Simulation summary

## tetragonal SrPuV2O8 (I-4m2)
r²SCAN shifted to the HSE06 gap results
direct absorption onset at α = 1 μm⁻¹: 3.19 eV
calculated absorption onset energy minus bandgap: 0.01 eV
direct absorption onset at α = 10 μm⁻¹: 3.37 eV
direct optical absorption coefficient α at λ = 589 nm: 0.00 per μm
ideal solar conversion efficiency of a 0.5 micron thick PV cell without phonon-assisted absorption: 2.8 %

## orthorhombic Fr3RbF4 (Cmmm)
r²SCAN shifted to the HSE06 gap + SOC results
direct absorption onset at α = 1 μm⁻¹: 6.56 eV
calculated absorption onset energy minus bandgap: 0.51 eV
direct absorption onset at α = 10 μm⁻¹: 7.69 eV
direct optical absorption coefficient α at λ = 589 nm: 0.00 per μm
ideal solar conversion efficiency of a 0.5 micron thick PV cell without phonon-assisted absorption: 0.0 %

## triclinic C14H12N4 (P-1)
r²SCAN+rVV10 shifted to the HSE06 gap results
direct absorption onset at α = 1 μm⁻¹: 3.51 eV
calculated absorption onset energy minus bandgap: 0.01 eV
direct absorption onset at α = 10 μm⁻¹: 3.64 eV
direct optical absorption coefficient α at λ = 589 nm: 0.00 per μm
ideal solar conversion efficiency of a 0.5 micron thick PV cell without phonon-assisted absorption: 1.2 %

## triclinic C26H30Cu2N4O10 (P-1)
r²SCAN+rVV10 shifted to the HSE06 gap results
direct absorption onset at α = 1 μm⁻¹: 4.38 eV
calculated absorption onset energy minus bandgap: 0.38 eV
direct absorption onset at α = 10 μm⁻¹: 5.06 eV
direct optical absorption coefficient α at λ = 589 nm: 0.00 per μm
ideal solar conversion efficiency of a 0.5 micron thick PV cell without phonon-assisted absorption: 0.0 %

## monoclinic Cs2KTl3Br6 (C2/m)
r²SCAN+rVV10 shifted to the HSE06 gap results
direct absorption onset at α = 1 μm⁻¹: 4.36 eV
calculated absorption onset energy minus bandgap: 0.21 eV
direct absorption onset at α = 10 μm⁻¹: 4.77 eV
direct optical absorption coefficient α at λ = 589 nm: 0.00 per μm
ideal solar conversion efficiency of a 0.5 micron thick PV cell without phonon-assisted absorption: 0.0 %

## tetragonal Cs4Ca3Cl10 (I4/mmm)
r²SCAN+rVV10 shifted to the HSE06 gap results
direct absorption onset at α = 1 μm⁻¹: 6.83 eV
calculated absorption onset energy minus bandgap: 0.18 eV
direct absorption onset at α = 10 μm⁻¹: 7.33 eV
direct optical absorption coefficient α at λ = 589 nm: 0.00 per μm
ideal solar conversion efficiency of a 0.5 micron thick PV cell without phonon-assisted absorption: 0.0 %

## triclinic C34H24Cl2O6 (P-1)
r²SCAN+rVV10 shifted to the HSE06 gap results
direct absorption onset at α = 1 μm⁻¹: 3.38 eV
calculated absorption onset energy minus bandgap: 0.05 eV
direct absorption onset at α = 10 μm⁻¹: 3.39 eV
direct optical absorption coefficient α at λ = 589 nm: 0.00 per μm
ideal solar conversion efficiency of a 0.5 micron thick PV cell without phonon-assisted absorption: 1.8 %

## C26H22O10 (P-1)
r²SCAN+rVV10 shifted to the HSE06 gap results
direct absorption onset at α = 1 μm⁻¹: 3.76 eV
calculated absorption onset energy minus bandgap: 0.02 eV
direct absorption onset at α = 10 μm⁻¹: 4.53 eV
direct optical absorption coefficient α at λ = 589 nm: 0.00 per μm
ideal solar conversion efficiency of a 0.5 micron thick PV cell without phonon-assisted absorption: 0.3 %

## K2V3O8 (P4bm)
r²SCAN+U shifted to the HSE06 gap results
direct absorption onset at α = 1 μm⁻¹: 3.04 eV
calculated absorption onset energy minus bandgap: 0.06 eV
direct absorption onset at α = 10 μm⁻¹: 3.12 eV
direct optical absorption coefficient α at λ = 589 nm: 0.00 per μm
ideal solar conversion efficiency of a 0.5 micron thick PV cell without phonon-assisted absorption: 4.2 %

## LiI·2H2O (P-1)
r²SCAN+rVV10 shifted to the HSE06 gap results
direct absorption onset at α = 1 μm⁻¹: 5.05 eV
calculated absorption onset energy minus bandgap: 0.06 eV
direct absorption onset at α = 10 μm⁻¹: 5.72 eV
direct optical absorption coefficient α at λ = 589 nm: 0.00 per μm
ideal solar conversion efficiency of a 0.5 micron thick PV cell without phonon-assisted absorption: 0.0 %

## monoclinic C16H12N6Pd (P21/c)
r²SCAN+rVV10 shifted to the HSE06 gap results
direct absorption onset at α = 1 μm⁻¹: 3.36 eV
calculated absorption onset energy minus bandgap: 0.05 eV
direct absorption onset at α = 10 μm⁻¹: 3.73 eV
direct optical absorption coefficient α at λ = 589 nm: 0.00 per μm
ideal solar conversion efficiency of a 0.5 micron thick PV cell without phonon-assisted absorption: 1.9 %

## trigonal NiSbAsO6 (P-31c)
r²SCAN+U shifted to the HSE06 gap results
direct absorption onset at α = 1 μm⁻¹: 4.42 eV
calculated absorption onset energy minus bandgap: 0.43 eV
direct absorption onset at α = 10 μm⁻¹: 5.24 eV
direct optical absorption coefficient α at λ = 589 nm: 0.00 per μm
ideal solar conversion efficiency of a 0.5 micron thick PV cell without phonon-assisted absorption: 0.0 %

## rhombohedral RbNiVO4 (R-3)
r²SCAN+U shifted to the HSE06 gap results
direct absorption onset at α = 1 μm⁻¹: 4.17 eV
calculated absorption onset energy minus bandgap: 0.00 eV
direct absorption onset at α = 10 μm⁻¹: 4.53 eV
direct optical absorption coefficient α at λ = 589 nm: 0.00 per μm
ideal solar conversion efficiency of a 0.5 micron thick PV cell without phonon-assisted absorption: 0.0 %

## monoclinic NaCa2LaO4 (P2/m)
r²SCAN shifted to the HSE06 gap results
direct absorption onset at α = 1 μm⁻¹: 4.93 eV
calculated absorption onset energy minus bandgap: 0.74 eV
direct absorption onset at α = 10 μm⁻¹: 5.72 eV
direct optical absorption coefficient α at λ = 589 nm: 0.00 per μm
ideal solar conversion efficiency of a 0.5 micron thick PV cell without phonon-assisted absorption: 0.0 %

## monoclinic MnH2Cl4 (C2/m)
r²SCAN+U+rVV10 shifted to the HSE06 gap results
direct absorption onset at α = 1 μm⁻¹: 5.36 eV
calculated absorption onset energy minus bandgap: 0.71 eV
direct absorption onset at α = 10 μm⁻¹: 6.54 eV
direct optical absorption coefficient α at λ = 589 nm: 0.00 per μm
ideal solar conversion efficiency of a 0.5 micron thick PV cell without phonon-assisted absorption: 0.0 %

## orthorhombic LiPbClF2 (Cmcm)
r²SCAN shifted to the HSE06 gap results
direct absorption onset at α = 1 μm⁻¹: 5.74 eV
calculated absorption onset energy minus bandgap: 0.32 eV
direct absorption onset at α = 10 μm⁻¹: 5.85 eV
direct optical absorption coefficient α at λ = 589 nm: 0.00 per μm
ideal solar conversion efficiency of a 0.5 micron thick PV cell without phonon-assisted absorption: 0.0 %

## trigonal LiBiSnCl6 (P-31c)
r²SCAN+rVV10 shifted to the HSE06 gap results
direct absorption onset at α = 1 μm⁻¹: 3.37 eV
calculated absorption onset energy minus bandgap: 0.02 eV
direct absorption onset at α = 10 μm⁻¹: 3.74 eV
direct optical absorption coefficient α at λ = 589 nm: 0.00 per μm
ideal solar conversion efficiency of a 0.5 micron thick PV cell without phonon-assisted absorption: 1.8 %

## monoclinic K2SnF8 (C2/m)
r²SCAN shifted to the HSE06 gap results
direct absorption onset at α = 1 μm⁻¹: 6.19 eV
calculated absorption onset energy minus bandgap: 0.04 eV
direct absorption onset at α = 10 μm⁻¹: 6.23 eV
direct optical absorption coefficient α at λ = 589 nm: 0.00 per μm
ideal solar conversion efficiency of a 0.5 micron thick PV cell without phonon-assisted absorption: 0.0 %

## NaSm3SiS7 (P63)
r²SCAN shifted to the HSE06 gap results
remark: 4f levels left out
direct absorption onset at α = 1 μm⁻¹: 3.44 eV
calculated absorption onset energy minus bandgap: 0.53 eV
direct absorption onset at α = 10 μm⁻¹: 3.80 eV
direct optical absorption coefficient α at λ = 589 nm: 0.00 per μm
ideal solar conversion efficiency of a 0.5 micron thick PV cell without phonon-assisted absorption: 2.1 %

## triclinic C8H22Al2F2N2O8P2 (P-1)
r²SCAN+rVV10 shifted to the HSE06 gap results
direct absorption onset at α = 1 μm⁻¹: 8.48 eV
calculated absorption onset energy minus bandgap: 0.82 eV
direct absorption onset at α = 10 μm⁻¹: 9.17 eV
direct optical absorption coefficient α at λ = 589 nm: 0.00 per μm
ideal solar conversion efficiency of a 0.5 micron thick PV cell without phonon-assisted absorption: 0.0 %

## trigonal NaPbNpCl6 (P-31c)
r²SCAN+rVV10 shifted to the HSE06 gap results
direct absorption onset at α = 1 μm⁻¹: 4.78 eV
calculated absorption onset energy minus bandgap: 1.06 eV
direct absorption onset at α = 10 μm⁻¹: 5.11 eV
direct optical absorption coefficient α at λ = 589 nm: 0.00 per μm
ideal solar conversion efficiency of a 0.5 micron thick PV cell without phonon-assisted absorption: 0.0 %

## tetragonal neptunium(V) fluoride (I4/m)
r²SCAN+rVV10 shifted to the HSE06 gap results
direct absorption onset at α = 1 μm⁻¹: 4.93 eV
calculated absorption onset energy minus bandgap: 1.18 eV
direct absorption onset at α = 10 μm⁻¹: 5.62 eV
direct optical absorption coefficient α at λ = 589 nm: 0.00 per μm
ideal solar conversion efficiency of a 0.5 micron thick PV cell without phonon-assisted absorption: 0.1 %

## monoclinic GaZrF5 (P21/c)
r²SCAN shifted to the HSE06 gap results
direct absorption onset at α = 1 μm⁻¹: 4.39 eV
calculated absorption onset energy minus bandgap: 0.07 eV
direct absorption onset at α = 10 μm⁻¹: 4.75 eV
direct optical absorption coefficient α at λ = 589 nm: 0.00 per μm
ideal solar conversion efficiency of a 0.5 micron thick PV cell without phonon-assisted absorption: 0.0 %

## rhombohedral GaMoF6 (R-3)
r²SCAN+U shifted to the HSE06 gap results
direct absorption onset at α = 1 μm⁻¹: 4.76 eV
calculated absorption onset energy minus bandgap: 0.42 eV
direct absorption onset at α = 10 μm⁻¹: 7.94 eV
direct optical absorption coefficient α at λ = 589 nm: 0.00 per μm
ideal solar conversion efficiency of a 0.5 micron thick PV cell without phonon-assisted absorption: 0.0 %

## monoclinic Na3LiZnTeO6 (C2)
r²SCAN shifted to the HSE06 gap results
direct absorption onset at α = 1 μm⁻¹: 5.14 eV
calculated absorption onset energy minus bandgap: 0.84 eV
direct absorption onset at α = 10 μm⁻¹: 5.52 eV
direct optical absorption coefficient α at λ = 589 nm: 0.00 per μm
ideal solar conversion efficiency of a 0.5 micron thick PV cell without phonon-assisted absorption: 0.0 %

## triclinic C18H18N8NiO2 (P-1)
r²SCAN+rVV10 shifted to the HSE06 gap results
direct absorption onset at α = 1 μm⁻¹: 4.97 eV
calculated absorption onset energy minus bandgap: 0.60 eV
direct absorption onset at α = 10 μm⁻¹: 5.40 eV
direct optical absorption coefficient α at λ = 589 nm: 0.00 per μm
ideal solar conversion efficiency of a 0.5 micron thick PV cell without phonon-assisted absorption: 0.0 %

## C24H22ClNO3 (P1)
r²SCAN+rVV10 shifted to the HSE06 gap results
direct absorption onset at α = 1 μm⁻¹: 3.60 eV
calculated absorption onset energy minus bandgap: 0.03 eV
direct absorption onset at α = 10 μm⁻¹: 3.61 eV
direct optical absorption coefficient α at λ = 589 nm: 0.00 per μm
ideal solar conversion efficiency of a 0.5 micron thick PV cell without phonon-assisted absorption: 0.6 %

## Cu4OF6 (P1)
r²SCAN shifted to the HSE06 gap results
direct absorption onset at α = 1 μm⁻¹: 4.14 eV
calculated absorption onset energy minus bandgap: 0.02 eV
direct absorption onset at α = 10 μm⁻¹: 4.46 eV
direct optical absorption coefficient α at λ = 589 nm: 0.00 per μm
ideal solar conversion efficiency of a 0.5 micron thick PV cell without phonon-assisted absorption: 0.0 %

## BaAg2ZrF8 (P2/m)
r²SCAN shifted to the HSE06 gap results
direct absorption onset at α = 1 μm⁻¹: 5.44 eV
calculated absorption onset energy minus bandgap: 1.02 eV
direct absorption onset at α = 10 μm⁻¹: 6.35 eV
direct optical absorption coefficient α at λ = 589 nm: 0.00 per μm
ideal solar conversion efficiency of a 0.5 micron thick PV cell without phonon-assisted absorption: 0.0 %

## Co2As2O5 (P-1)
r²SCAN+U shifted to the HSE06 gap results
direct absorption onset at α = 1 μm⁻¹: 4.08 eV
calculated absorption onset energy minus bandgap: 0.23 eV
direct absorption onset at α = 10 μm⁻¹: 4.90 eV
direct optical absorption coefficient α at λ = 589 nm: 0.00 per μm
ideal solar conversion efficiency of a 0.5 micron thick PV cell without phonon-assisted absorption: 0.0 %

## tetragonal Ga2AsS4 (P4/nnc)
r²SCAN shifted to the HSE06 gap results
direct absorption onset at α = 1 μm⁻¹: 2.96 eV
calculated absorption onset energy minus bandgap: 0.12 eV
direct absorption onset at α = 10 μm⁻¹: 3.05 eV
direct optical absorption coefficient α at λ = 589 nm: 0.00 per μm
ideal solar conversion efficiency of a 0.5 micron thick PV cell without phonon-assisted absorption: 4.8 %

## tetragonal ordered Cs0.6Na0.4I0.6Br0.4 (I4/mmm)
r²SCAN shifted to the HSE06 gap + SOC results
direct absorption onset at α = 1 μm⁻¹: 4.61 eV
calculated absorption onset energy minus bandgap: 0.27 eV
direct absorption onset at α = 10 μm⁻¹: 5.46 eV
direct optical absorption coefficient α at λ = 589 nm: 0.00 per μm
ideal solar conversion efficiency of a 0.5 micron thick PV cell without phonon-assisted absorption: 0.0 %